iridium monoboride (IrB) (space group Cmcm) by rev-vdW-DF2 (remark: not checked against measurements) → enthalpy of formation -0.20 eV per atom
Rh2Al9 intermetallic (space group P2_1/c) by optB88-vdW//rev-vdW-DF2 → enthalpy of formation -0.52 eV per atom
Ti2AlN (space group P63/mmc) by RPBE on r2SCAN geometries → enthalpy of formation -1.07 eV per atom
B2 ZrZn by r2SCAN+rVV10//rev-vdW-DF2 (remark: not checked against measurements) → enthalpy of formation -0.34 eV per atom